Crystal & Space group & Functional & Volume [Å^3/atom] \\
\hline
Ga$_3$O$_4$ & Fd-3m & r2SCAN+rVV10 & 11 \\